Computed values

With DD-PBE0 on HSE06 geometries, we obtain for a B-on-N antisite defect in cubic boron nitride (charge +1, spin 1/2, about Cs symmetry, nucleus: B with 3 N at 1.52 to 1.54 Å and 1 B at 1.73 Å, 1.73 Å from the atom with the most spin) (remark: the ground state is unsure) an isotropic ¹¹B hyperfine coupling constant of 55.6 MHz, an axial part b of the boron-11 hyperfine tensor (where A∥ = a + 2b) of 23.0 MHz, a ¹¹B quadrupolar coupling constant CQ of 0.85 MHz and a net unpaired spin inside the atomic Voronoi polyhedron of 0.222 electrons.